r2SCAN run on InGaZnO4 (amorphous, low density, 5.53 g/cm³), O atom (bonded to 1 In, 1 Ga and 1 Zn; 2.96 Å from the defect) at an O vacancy (charge 0; the missing O was bonded to 2 In, 1 Ga and 1 Zn; nearest metals Ga at 1.4 Å, Zn at 1.6 Å, In at 2.5 Å, In at 2.9 Å and Ga at 3.1 Å) (remark: such values missed their lab check; a learned potential made the glass) finished: ¹⁷O QCC (C_Q) = 5.59 MHz, asymmetry parameter of the nuclear quadrupole interaction = 0.36